Computed values

Compound	Case	Method	Remark	+2/0 CTL referenced to the VBM of amorphous In2O3 [eV]
O vacancy with Mg in place of Hf beside it near the interface of amorphous HfO2 on amorphous In2O3	at a depth of 0.6 Å in amorphous In2O3 from interface 1	DFT-HSE06	one site in one model; the glass itself may hold the carrier; a nearby site is lower; a lower state of another sort isn't counted; involves a charge at which the stack's own anions bond to each other; this method missed its lab check	1.43